Calculated properties

NbRuB (P-62m) was studied in DFT (r2SCAN), where its crystal density equals 9.27 g/cm³, its atomization energy per atom equals 6.89 eV per atom and its density of states at the Fermi energy equals 0.552 per eV per atom.
ThTcPO (P4/nmm) was studied in DFT (r2SCAN), where its crystal density equals 9.50 g/cm³, its E_hull (compound itself excluded from the hull) equals 3 meV/atom and its density of states at the Fermi energy equals 0.43 per eV per atom.
Within DFT (r2SCAN), half-Heusler MgNiSb (F4̄3m) is found to have a crystal density of 6.19 g/cm³, an E_hull (compound itself excluded from the hull) of -50 meV/atom, an atomization energy per atom of 3.41 eV per atom and a density of states at the Fermi energy of 0.48 per eV per atom.
Within DFT (r2SCAN), RbAuZn₂ (R3̄m) is found to have a crystal density of 6.30 g/cm³, an atomization energy per atom of 2.02 eV per atom and a density of states at the Fermi energy of 0.312 per eV per atom.
Within r²SCAN+rVV10, Ca₂CuAlC₂ (Ibam) is found to have a crystal density of 3.89 g/cm³, an E_hull (compound itself excluded from the hull) of 413 meV/atom and an atomization energy per atom of 4.51 eV per atom.
SnGeF₄ (P2₁) was studied in r²SCAN+rVV10, where its crystal density equals 4.63 g/cm³, its E_hull (compound itself excluded from the hull) equals 50 meV/atom and its atomization energy per atom equals 4.16 eV per atom.
Within DFT (r2SCAN), HfMo₂ (Fd3̄m) is found to have a crystal density of 11.43 g/cm³, an E_hull (compound itself excluded from the hull) of -117 meV/atom, an atomization energy per atom of 6.04 eV per atom and a density of states at the Fermi energy of 0.47 per eV per atom. In the lab, HfMo2 (phase not stated) shows a density of 11.5 g/cm³ (approximate).
Within r²SCAN+D4, Se₂Cl₂ (Pbcn) is found to have a crystal density of 3.28 g/cm³ and an E_hull (compound itself excluded from the hull) of 36 meV/atom.
Be(CN)₂ (P4̄3m) was studied in DFT (r2SCAN), where its crystal density equals 1.34 g/cm³, its E_hull (compound itself excluded from the hull) equals 342 meV/atom and its atomization energy per atom equals 5.86 eV per atom.
Within DFT (PBE), Na₂Li₃Cu₂Ge₂ (P3̄m1) is found to have a crystal density of 3.60 g/cm³, an E_hull (compound itself excluded from the hull) of 48 meV/atom, an atomization energy per atom of 2.58 eV per atom and a density of states at the Fermi energy of 0.13 per eV per atom.
Within r²SCAN+rVV10, LiAtCl₆ (R3̄) is found to have a crystal density of 3.56 g/cm³ and an E_hull (compound itself excluded from the hull) of -35 meV/atom.
Na₅Sb₂H (Amm2) was studied in DFT (PBEsol), where its crystal density equals 2.63 g/cm³.